Calculated properties

Q: What does r2SCAN+rVV10 give for tetrakis(ethylmethylamido)hafnium adsorbed on a full inhibitor layer of trimethoxy(propyl)silane (bound by Si(nPr)(OMe)3 → SiC5H13O2* + CH2O* + ½ H2; 2.0 per nm²), less one molecule per cell, on clean (110) surface of tungsten (supercell area of 1.48 nm²) (remark: not checked against measurements; the reference layer relaxed to a lower form)?
A: The molecular adsorption energy (negative if bound) is -1.37 eV.